Simulation summary

Task: estimate the r2SCAN result for niobium(III) nitride (Fm3̄m) (stretched equally in all directions within (110), thickness unconstrained) (remark: in r2SCAN the structure is unstable, or nearly so, even before it's strained).
Answer: bond distance r_Nb–N (bond with the largest elongation, ε_biaxial = 0%) 2.206 Å, bond distance r_Nb–N (bond with the largest elongation, ε_biaxial = 0.8%) 2.223 Å, bond distance r_Nb–N (bond with the largest elongation, ε_biaxial = 2%) 2.250 Å, bond distance r_Nb–N (bond with the largest elongation, ε_biaxial = 4%) 2.294 Å, bond distance r_Nb–N (bond with the largest elongation, ε_biaxial = 6%) 2.338 Å and bond distance r_Nb–N (bond with the largest elongation, ε_biaxial = 7%) 2.360 Å